Li2YbGeTe4 in I-42m, No. 121 was studied in r²SCAN+rVV10, where its bulk modulus B_0 equals 29 GPa.
Within optB86b-vdW, Zn2In2S5 in R3m is found to have a net spin moment of 0.00 μB per atom.
Within r²SCAN, KTi(CN2)2 in P-3m1, No. 164 is found to have a bulk modulus B_0 of 77 GPa.
Within r²SCAN, Cu3Si3B2 in R-3 is found to have a net spin moment of 0.00 μB per atom.
NaCaCrVO4 in P2/m was studied in r²SCAN, where its mean atomic volume equals 10.8 Å³/atom.
B2 thorium nitride was studied in r²SCAN, where its modulus of rigidity (G) equals 91 GPa and its Young modulus equals 232 GPa.
ZnIn2SnSb4 in P4/mmm, No. 123 was studied in r²SCAN+rVV10, where its ΔH_f equals 0.06 eV/atom.
K3TiTe3 in Cmce was studied in r²SCAN+rVV10, where its ΔH_f equals -1.13 eV/atom.
The (201) surface of RbCdInBi2 in P21/m was studied in r²SCAN+rVV10, where its γ_surf equals 0.36 J m⁻².
When SiO2 (hexagonal, P3121) is measured, the band gap is 8.9 eV (direct). SiO2 in I-42d was studied in PBE0, where its calculated bandgap equals 8.28 eV.
Within r²SCAN+U, Sr2CrF6 in P4/mbm is found to have a max. atomic moment of 2.86 Bohr magnetons, a saturation magnetisation μ_0M_s of 0.00 T and an energy of the lowest non-ferromagnetic order relative to the ferromagnetic state of -40 meV per magnetic atom.
In the lab, MgPo (NiAs type, P63/mmc) shows a density of 6.7 g/cm³ (calculated from lattice parameters). Within r²SCAN+rVV10, magnesium polonide in F-43m, No. 216 is found to have a calculated density of 5.33 g/cm3, a formation energy ΔE_cp relative to the most competing phases of -367 meV per atom and a cohesive energy of the solid of 2.86 eV/atom.
BaMgVF6 in P21, No. 4 was studied in r²SCAN+U, where its ΔH_f equals -3.62 eV/atom.
Within r²SCAN, Ti6CuGa in P4/mmm, No. 123 is found to have a max. atomic moment of 0.66 Bohr magnetons, a saturation magnetisation μ_0M_s of 0.00 T, a magnitude of the spin polarisation P at the Fermi energy of 0.00 % and an energy of the lowest non-ferromagnetic order relative to the ferromagnetic state of -15 meV per magnetic atom.
Within r²SCAN, Ga2MoO5 in C2/m, No. 12 is found to have a max. atomic moment of 0.88 Bohr magnetons, a saturation magnetisation μ_0M_s of 0.00 T and a magnitude of the spin polarisation P at the Fermi energy of 0.00 %.
Al2IrO5 in P-3m1 was studied in r²SCAN, where its calculated density equals 5.63 g/cm3, its formation energy ΔE_cp relative to the most competing phases equals 324 meV per atom, its cohesive energy of the solid equals 5.66 eV/atom and its density of states at the Fermi level equals 0.16 per eV per atom.